compound  space group  theory  lowest optical-branch frequency at the BZ center (negative for an imaginary mode) [1/cm]
rhombohedral Mg₃Pt₂In₂  R3̄m  DFT-PBEsol  53.97